Formula & Symmetry & System & measured & Functional & Remark & CBM effective mass [m_0] \\
\hline
tetragonal perovskite TiBaO$_3$ & - & - & electron mass 6.5 m_e & DFT-PBEsol & - & 0.64 \\
AlIn$_5$P$_3$As$_3$ & No. 156 & sheared by +1.8% between the [11$\bar{2}$0] and [1$\bar{1}$00] axes & - & DFT-PBEsol & doubtful: the gap is so narrow that the bands may be inverted & 0.03 \\